At the r2SCAN level, tetragonal SrCoRhAs2 [I-4m2] shows a volume of 19 Å3/atom.
According to r2SCAN, hexagonal Hf6AuAl2 [P-62m] has a volume of 20 Å3/atom.
According to r2SCAN, monoclinic Ca3Rh2Si4 [C2/m] has a volume of 20 Å3/atom.
According to r²SCAN+rVV10, AgS2 [C2/m] has a volume of 21 Å3/atom.
According to r2SCAN, Ba8Au2In [C2/m] has a volume of 45 Å3/atom.
According to r2SCAN, tetragonal Y4ScAl5 [P4/mmm] has a volume of 23 Å3/atom.
At the r2SCAN level, orthorhombic ScSi [Cmcm] shows a volume of 18 Å3/atom.
According to r2SCAN, tetragonal SrNiZn2Ga [P4/mmm] has a volume of 20 Å3/atom.